Simulation summary

Sc5Pd4Au (P4/mmm), (110) surface, 9.2 Å film by HSE12 → D(E) averaged from about 0.2 eV below to about 0.2 eV above EF 0.468 states/eV per atom
In6Mg2Sr (Immm), (100)-oriented surface, 4.4 Å film by r2SCAN+SOC → D(E) averaged from about 0.2 eV below to about 0.2 eV above EF 0.299 states/eV per atom
HfGe (Cmcm), (001)-oriented surface, 9.6 Å film by PBEsol → D(E) averaged from about 0.2 eV below to about 0.2 eV above EF 0.339 states/eV per atom
MoSi2-type PdTi2, (101)-oriented surface, 14.7 Å film by r2SCAN → D(E) averaged from about 0.2 eV below to about 0.2 eV above EF 0.858 states/eV per atom
Nb4TaSi3 (I4/mcm), (101)-oriented surface, 9.0 Å film by r2SCAN → D(E) averaged from about 0.2 eV below to about 0.2 eV above EF 0.560 states/eV per atom
Ga3Pd2Y3Ge (P-62m), (10-10)-oriented surface, 6.4 Å film by r2SCAN → D(E) averaged from about 0.2 eV below to about 0.2 eV above EF 0.603 states/eV per atom
AuMgSr (Pnma), (001)-oriented surface, 8.9 Å film by LDA → D(E) averaged from about 0.2 eV below to about 0.2 eV above EF 0.601 states/eV per atom
Ca3Pt4Ga2 (C2/m), (010) surface, 4.2 Å film by WC (remark: doubtful) → D(E) averaged from about 0.2 eV below to about 0.2 eV above EF 0.445 states/eV per atom
ZrNiGe (Pnma), (001) surface, 10.9 Å film by r2SCAN → D(E) averaged from about 0.2 eV below to about 0.2 eV above EF 0.582 states/eV per atom
Ga2ZnPt2 (P4/mbm) by PBEsol → D(E) averaged from about 0.2 eV below to about 0.2 eV above EF 0.194 states/eV per atom, Voigt–Reuss–Hill shear modulus 44.47 GPa, polycrystalline Young's modulus (Hill) 122.2 GPa, elastic tensor component C11 211.0 GPa, elastic tensor component C12 144.1 GPa, elastic tensor component C13 143.0 GPa
VS (P-6m2) by PBEsol+SOC → D(E) averaged from about 0.2 eV below to about 0.2 eV above EF 0.719 states/eV per atom
In5ZnLa6 (Cmmm), (010)-oriented surface, 16.4 Å film by r2SCAN (remark: doubtful: the cells may differ in a second way, such as a distortion that only some of them made, so their differences needn't come from the stated change) → D(E) averaged from about 0.2 eV below to about 0.2 eV above EF 0.583 states/eV per atom
Au4LaBa (I-4m2) by MS1 → D(E) averaged from about 0.2 eV below to about 0.2 eV above EF 0.551 states/eV per atom
Al5CuRu4 (P4/mmm), (101)-oriented surface, 11.8 Å film by LDA → D(E) averaged from about 0.2 eV below to about 0.2 eV above EF 0.681 states/eV per atom
IrLaCa2 (Pnma), (010)-oriented surface, 9.6 Å film by PBEsol → D(E) averaged from about 0.2 eV below to about 0.2 eV above EF 0.989 states/eV per atom
SnZr2 (I4/mmm), (110)-oriented surface, 13.1 Å film by PBEsol → D(E) averaged from about 0.2 eV below to about 0.2 eV above EF 1.223 states/eV per atom
BiSnIn3 (C2/m) by PBEsol (remark: doubtful) → D(E) averaged from about 0.2 eV below to about 0.2 eV above EF 0.465 states/eV per atom
BaSr, (001) film, about 10 Å thick by HSE06 → D(E) averaged from about 0.2 eV below to about 0.2 eV above EF 1.008 states/eV per atom
Bi2InY (P4/mmm), (110)-oriented surface, 11.8 Å film by WC → D(E) averaged from about 0.2 eV below to about 0.2 eV above EF 0.582 states/eV per atom
MoWC2 (Imm2), (100)-oriented surface, 5.8 Å film by r2SCAN+rVV10 → D(E) averaged from about 0.2 eV below to about 0.2 eV above EF 0.512 states/eV per atom
Ru2SrSiP (I4mm), (100)-oriented surface, 8.2 Å film by BEEF-vdW → D(E) averaged from about 0.2 eV below to about 0.2 eV above EF 0.589 states/eV per atom
Cu2AgMg3 (P4/mmm), (110)-oriented surface, 8.8 Å film by PBEsol (remark: doubtful) → D(E) averaged from about 0.2 eV below to about 0.2 eV above EF 0.406 states/eV per atom
W3TiN4 (Imm2), (100)-oriented surface, 4.3 Å film by HSE12s → D(E) averaged from about 0.2 eV below to about 0.2 eV above EF 0.620 states/eV per atom
Sc5GeS4 (I4/m), (001)-oriented surface, 10.4 Å film by PBEsol → D(E) averaged from about 0.2 eV below to about 0.2 eV above EF 0.382 states/eV per atom